First-principles data

compound, space group, functional, result
Na2AgNiO4, P2/m, r²SCAN+U, hole mass (along c) 0.86 m_e; hole mass (along b) 2.2 m_e; hole mass (normal to the bc plane) 13 m_e
Na2ClF, P4/nmm, r2SCAN, hole mass (in the ab plane) 3.5 m_e; hole mass (along c) 32 m_e
LiGaSiF6, P312, r2SCAN, hole mass (in the ab plane) 2.1 m_e; hole mass (along c) 1.1 m_e
RbMgMnTe3, P21/m, r²SCAN+rVV10, hole mass (at 9° from a) 0.42 m_e; hole mass (along b) 1.3 m_e; hole mass (at 9° from the normal to the ab plane) 3.3 m_e
SrSn₃Te₄, P4/mmm, r²SCAN+rVV10, hole mass (in the ab plane) 0.057 m_e; hole mass (along c) 0.072 m_e
Na₂AgPaCl₈, P2/m, r²SCAN+rVV10, hole mass (along [101]) 1.1 m_e; hole mass (along b) 2.1 m_e
Sr₃H₅F, Cmcm, r2SCAN, hole mass (along a) 0.42 m_e; hole mass (along c) 0.49 m_e
NaCuZrSe₂S, C2/m, r2SCAN, hole mass (along b) 0.20 m_e; hole mass (along c) 0.74 m_e
BaH2Te2O8, P21/c, r2SCAN, hole mass (along b) 11 m_e; hole mass (at 9° from [10−1]) 19 m_e; hole mass (at 20° from the normal to the bc plane) 28 m_e
Sr₂Ag₃RuO₆, C2/m, r2SCAN, hole mass (along b) 1.9 m_e; hole mass (at 6° from the normal to the bc plane) 2.0 m_e; hole mass (at 6° from c) 4.4 m_e
Ho₃CuGeS₇, P6₃, r2SCAN, hole mass (in the ab plane) 0.90 m_e; hole mass (along c) 3.1 m_e
C4H17N2O12P3Zn2, Pc, r²SCAN+rVV10, hole mass (along b) 4.7 m_e; hole mass (along c) 36 m_e
Pr₂H₄S, R3̄m, r2SCAN, hole mass (in the ab plane) 0.13 m_e; hole mass (along c) 2.0 m_e
Gd(CO3)F, P-62m, r2SCAN, hole mass (along c) 0.89 m_e
Cs₂PtI₂Br₄, I4/mmm, r²SCAN+rVV10, hole mass (in the ab plane) 1.5 m_e; hole mass (along c) 0.78 m_e
PmAsO₄, I4₁/amd, r2SCAN, hole mass (in the ab plane) 2.5 m_e; hole mass (along c) 5.6 m_e
C₂H₆N₂O₂, P2₁/c, r²SCAN+rVV10, hole mass (at 7° from [10−1]) 2.6 m_e; hole mass (along b) 4.6 m_e; hole mass (at 13° from [101]) 8.4 m_e
Ba3BPS7, Pnma, r²SCAN+rVV10, hole mass (along b) 0.47 m_e; hole mass (along c) 10 m_e; hole mass (along a) 18 m_e
Pb₄PoS₃, Amm2, r²SCAN+rVV10, hole mass (along a) 0.12 m_e; hole mass (along c) 0.15 m_e; hole mass (along b) 0.52 m_e
La2BiH2I, P-3m1, r2SCAN, hole mass (in the ab plane) 2.8 m_e; hole mass (along c) 18 m_e
C₁₉H₁₇NO₂, P1̄, r²SCAN+rVV10, hole mass (along c) 1.7 m_e; hole mass (at 9° from a) 12 m_e
Rb2CaF4, I4/mmm, r2SCAN, hole mass (in the ab plane) 24 m_e; hole mass (along c) 9.8 m_e
CaLa₂HfO₆, P2₁/c, r2SCAN, hole mass (at 7° from a) 3.2 m_e; hole mass (along b) 4.4 m_e; hole mass (at 7° from the normal to the ab plane) 4.5 m_e
SeF, P1, r²SCAN+rVV10, hole mass (at 18° from b) 1.6 m_e; hole mass (at 21° from the normal to the bc plane) 1.7 m_e; hole mass (at 2° from the normal to the ab plane) 46 m_e
Ba₃ZrS₅, I4/mcm, r²SCAN+rVV10, hole mass (in the ab plane) 1.7 m_e; hole mass (along c) 0.41 m_e
Li₂SrSnS₄, I4̄2m, r2SCAN, hole mass (in the ab plane) 0.80 m_e; hole mass (along c) 1.8 m_e
C₄H₅N₃, C2/c, r²SCAN+rVV10, hole mass (at 12° from the normal to the ab plane) 3.7 m_e; hole mass (along b) 9.1 m_e; hole mass (at 12° from a) 9.8 m_e
Ba₃YAs₃, P2₁/c, r²SCAN+rVV10, hole mass (along a) 1.8 m_e; hole mass (along b) 3.1 m_e; hole mass (normal to the ab plane) 7.4 m_e
Ga2VI8, C2/m, r²SCAN+U+rVV10, hole mass (along b) 2.9 m_e; hole mass (at 21° from [101]) 7.5 m_e
C₂H₈N₆NiS₂, P2₁/c, r²SCAN+rVV10, hole mass (along b) 5.0 m_e; hole mass (at 6° from c) 7.0 m_e; hole mass (at 6° from the normal to the bc plane) 22 m_e
UOICl, R3m, r²SCAN+rVV10, hole mass (in the ab plane) 5.7 m_e; hole mass (along c) 19 m_e
BaSrSiS₄, P2₁/m, r²SCAN+rVV10, hole mass (along b) 0.46 m_e; hole mass (along [101]) 4.5 m_e; hole mass (at 17° from [10−1]) 19 m_e